Simulation summary

Q: What does r2SCAN + T-matrix and Boltzmann transport give for substitutional cobalt on the carbon site in 4H-CSi (4H crystal with 1E20 cm-3 defects of charge +1, Co shifted off the k-type C site as in a vacancy-interstitial complex, carrier-phonon scattering omitted, orientation-averaged) (remark: this method missed its lab check on dopants that give free carriers; the defect's scattering is probably a little low)?
A: The lattice thermal conductivity κL at 200 K is 206 W m-1 K-1, the lattice thermal conductivity κL at 400 K is 105 W m-1 K-1 and the lattice thermal conductivity κL at 600 K is 76.8 W m-1 K-1.